Computed values

zinc-blende GaP in F-43m, Co substituting for Ga, 1 in 27 / DFT (LDA) (remark: doubtful: it includes the strain energy of another functional's geometry) / ΔE<sub>sub</sub> 1.52 eV
Sc<sub>3</sub>GeTe<sub>2</sub> in No. 15, Si<sub>Ge</sub>, 1 out of 6 / r²SCAN+rVV10 / ΔE<sub>sub</sub> 0.39 eV
ordered In<sub>0.375</sub>Ga<sub>0.625</sub>P in No. 42, Zn<sub>Ga</sub> (site 1 of 4), 1 out of 10 / SevenNet-0 (machine-learned potential) / ΔE<sub>sub</sub> 0.36 eV
Ca2IrAgC in P4/mmm, Pt substituting for Ag, 1 in 6 / DFT (LDA) (remark: doubtful: it includes the strain energy of another functional's geometry) / ΔE<sub>sub</sub> -0.41 eV
ZrTiPd<sub>2</sub>Cu<sub>2</sub>In<sub>2</sub> in No. 115, Nb<sub>Zr</sub>, 1 out of 4 / hybrid DFT (HSE06) / ΔE<sub>sub</sub> 1.27 eV
Pb<sub>7</sub>S<sub>5</sub>Se<sub>2</sub> in No. 12, Sn<sub>Pb</sub> (site 4 of 4), 1 out of 21 / vdW-DF-cx (remark: doubtful: it includes the strain energy of another functional's geometry) / ΔE<sub>sub</sub> 0.29 eV
TlBr<sub>2</sub>I in No. 194, S<sub>I</sub>, 1 out of 8 / DFT (PBEsol) / ΔE<sub>sub</sub> 1.96 eV
3R β-CuCNS, Pt<sub>Cu</sub>, 1 out of 8 / DFT (LDA) (remark: doubtful: it includes the strain energy of another functional's geometry) / ΔE<sub>sub</sub> 1.73 eV
Li<sub>2</sub>O (lithia) in No. 62, Au<sub>Li</sub> (4-fold site), 1 out of 32 / r²SCAN+D3(BJ) / ΔE<sub>sub</sub> 4.72 eV
9R-barium ruthenate, Rb<sub>Ba</sub> (site 2 of 2), 1 out of 6 / DFT (LDA) (remark: doubtful: it includes the strain energy of another functional's geometry) / ΔE<sub>sub</sub> 3.06 eV
MnIr2Co in P4/mmm, V substituting for Mn, 1 in 8 / DFT (PBEsol) / ΔE<sub>sub</sub> -1.13 eV
Ga<sub>2</sub>AlN<sub>2</sub>P in No. 156, Sn<sub>Ga</sub> (next to 4 N), 1 out of 8 / MACE-MPA-0 (machine-learned potential) / ΔE<sub>sub</sub> 1.59 eV
FeIr7 in I4/mmm, Ru substituting for Fe, 1 in 4 / SevenNet-l3i5 (machine-learned potential) / ΔE<sub>sub</sub> -0.14 eV
Sc<sub>2</sub>IrPd<sub>3</sub>Si<sub>4</sub> in No. 21, In<sub>Pd</sub> (4-fold site), 1 out of 9 / rev-vdW-DF2 (remark: doubtful: it includes the strain energy of another functional's geometry) / ΔE<sub>sub</sub> 2.51 eV
beta-W-type Nb<sub>3</sub>In, Ti<sub>Nb</sub>, 1 out of 24 / BLYP (remark: doubtful: it includes the strain energy of another functional's geometry) / ΔE<sub>sub</sub> -0.27 eV
Ba<sub>3</sub>NF<sub>3</sub> in No. 11, P<sub>N</sub>, 1 out of 4 / DFT (PBEsol) / ΔE<sub>sub</sub> -0.38 eV